Calculated properties

With r2SCAN+rVV10, we obtain for Br$_{6}$KNaTc (P$\bar{3}$1c) a calculated lowest direct bandgap of 1.97 eV.
Calculations on Bi3GaTe6 (Cmc21) with r2SCAN+rVV10 shifted to the HSE06 gap yield a refractive index in the long-wavelength limit of 4.63, an electronic contribution to the dielectric constant of 21.4, a refractive index at a wavelength of 589 nm of 5.15, a birefringence in the long-wavelength limit of 0.628, a Δn(589 nm) of 0.269 and a photon energy at which the direct absorption coefficient reaches 1 μm⁻¹ of 0.97 eV.
With r²SCAN, we obtain for MgO$_{6}$SnTe (P321) an in-plane (ab) electron effective mass of 0.33 m₀ and an electron m* (∥ c) of 0.39 m₀.
Calculations on Na2CaFeO4 (I-4) with r2SCAN+U yield an energy above the hull (EAH) of 91 meV per atom and a volumetric mass density of 3.18 g/cm³.
Calculations on AsCeNRh (P4/nmm) with r²SCAN yield a density of states at the Fermi energy of 0.62 per eV per atom.
With r²SCAN, we obtain for CV$_{2}$Zn (P6$_{3}$/mmc) a plasma energy ħω_p of 2.21 eV, a root mean square (RMS) electron velocity on the Fermi surface of 2.31 ×10⁵ m/s, a ρ·λ of 25.2 ×10⁻¹⁶ Ω m², a minimum plasma frequency of 2.16 eV, a maximum plasma energy ħω_p of 2.24 eV and a resistivity–mean free path product along the best axis of 24.0 ×10⁻¹⁶ Ω m².
Calculations on C$_{18}$H$_{10}$Ca$_{2}$CuO$_{14}$ (P$\bar{1}$) with r2SCAN+rVV10 yield a calculated lowest direct bandgap of 2.10 eV.
With r²SCAN, we obtain for AgAuF$_{3}$ (P2$_{1}$/c) a closest Au–F contact distance of 1.96 Å and a closest Ag–F contact distance of 2.34 Å.
Calculations on AuMn$_{2}$N (P2$_{1}$/m) with r²SCAN yield an elastic tensor component C$_{46}$ of 4.2 GPa.
With r²SCAN, we obtain for Rb$_{2}$Rh$_{3}$S$_{4}$ (Fmmm) a magnetic moment per atom of 0.00 μB/atom.
Calculations on MnV2SbO8 (Cmmm) with r2SCAN+U yield a closest V–O contact distance of 1.88 Å, a closest Mn–O contact distance of 1.94 Å and a closest Sb–O contact distance of 1.95 Å.
With r²SCAN, we obtain for Sc3ZrPt2 (Pmc21) a volume per atom of 20.4 Å³ per atom.